Simulation summary

[r2SCAN+D3(BJ)-ATM] Ga8N7P [Cm, No. 8], neutral v_N (site 5 of 5), 32-atom supercell, referenced to the pure elements: formation energy = 3.75 eV
[r2SCAN+SOC] V8GaC4 [P-1], neutral Ga-on-V antisite (site 1 of 4), 26-atom cell, from the pure elements (remark: doubtful: it includes the strain energy of another functional's geometry): formation energy = 2.50 eV
[r2SCAN+D4] GaIn2BP4 [Pm, No. 6], neutral v_P (site 4 of 4), 32-atom supercell, referenced to the pure elements: formation energy = 1.83 eV
[GGA-PBEsol] BaAu2GeSn [P4/nmm, No. 129], neutral Ba_i, 30-atom supercell, referenced to the pure elements: formation energy = 2.18 eV
[r²SCAN] HgCdSSe [Pmn2_1, No. 31], neutral S_Se, 32-atom supercell, referenced to the pure elements: formation energy = -0.08 eV
[BEEF-vdW] Sc4Os7Ge6 [Im-3m], neutral Os vacancy (6-fold site), 34-atom cell, from the pure elements (remark: doubtful: it includes the strain energy of another functional's geometry): formation energy = 1.81 eV
[PET-OMat-S (machine-learned potential)] W2Ti2C3 [R3m, No. 160], neutral v_C (next to 6 Ti), 28-atom supercell, referenced to the pure elements: formation energy = 1.87 eV
[rVV10] MnS2 [Pm], neutral Cu interstitial, 24-atom cell, Mn-rich: formation energy = 0.15 eV
[SevenNet-l3i5 (machine-learned potential)] half-Heusler BiPdYb, neutral Yb_Bi, 24-atom supercell, referenced to the pure elements: formation energy = 0.26 eV
[HSE] ZnCdMg4O6 [C2/m, No. 12], neutral Cd_Zn, 48-atom supercell, referenced to the pure elements (remark: doubtful: it includes the strain energy of another functional's geometry): formation energy = 0.98 eV
[HSE] InCu4Ca [F-43m, No. 216], neutral v_Ca, 24-atom supercell, referenced to the pure elements (remark: doubtful: it includes the strain energy of another functional's geometry): formation energy = 2.07 eV
[MACE-MPA-0 (machine-learned potential)] Au3Y2Ca2 [R-3m, No. 166], neutral v_Y, 28-atom supercell, referenced to the pure elements: formation energy = 1.45 eV
[MACE-MPA-0 (machine-learned potential)] InGa5P2As4 [Cm], neutral In-on-As antisite (site 1 of 4), 36-atom cell, from the pure elements: formation energy = 1.73 eV
[DFT-LDA] Ti3Mo2Ni [P4/mmm], neutral Ti vacancy (8-fold site), 24-atom cell, from the pure elements (remark: doubtful: it includes the strain energy of another functional's geometry): formation energy = 4.39 eV
[DFT-LDA] Co9V2Ti [P4/mmm, No. 123], neutral Va_Co (site 1 of 4), 48-atom supercell, referenced to the pure elements (remark: doubtful: it includes the strain energy of another functional's geometry): formation energy = 2.34 eV
[GGA-PBEsol] WVS2Se2 [Pm], neutral S interstitial, 24-atom cell, from the pure elements (remark: doubtful: it includes the strain energy of another functional's geometry): formation energy = 1.25 eV
[PET-MAD-S 1.6 (machine-learned potential)] Ga5Rh2 [P-1, No. 2], neutral B_i, 28-atom host supercell, Ga-rich regime: formation energy = 1.50 eV
[OFR2] PdScY [P31m, No. 157], neutral v_Pd (9-fold site), 27-atom supercell, referenced to the pure elements (remark: doubtful: it includes the strain energy of another functional's geometry): formation energy = 3.22 eV
[PET-OMAD-S (machine-learned potential)] ZnPt2LaSi [P4/nmm, No. 129], neutral Pt_Si, 30-atom supercell, referenced to the pure elements: formation energy = 1.33 eV
[r2SCAN+SOC] Ru6ScP4 [P-6m2, No. 187], neutral H_i, 33-atom supercell, referenced to the pure elements (remark: doubtful: it includes the strain energy of another functional's geometry): formation energy = 0.43 eV
[PET-OMat-S (machine-learned potential)] MoTa4Se10 [Cm, No. 8], neutral v_Ta (site 1 of 4), 45-atom supercell, referenced to the pure elements (remark: doubtful: it includes the strain energy of another functional's geometry): formation energy = 4.18 eV
[HSE] SnPdScLi [F-43m, No. 216], neutral v_Sc, 32-atom supercell, referenced to the pure elements (remark: doubtful: it includes the strain energy of another functional's geometry): formation energy = 1.46 eV
[HSE] Al6AgCa [P4/mmm, No. 123], neutral v_Ca, 32-atom supercell, referenced to the pure elements (remark: doubtful: it includes the strain energy of another functional's geometry): formation energy = 2.61 eV
[rMS-RPBEl] Hf3C2N [P-3m1, No. 164], neutral v_N, 54-atom supercell, referenced to the pure elements (remark: doubtful: it includes the strain energy of another functional's geometry): formation energy = 2.82 eV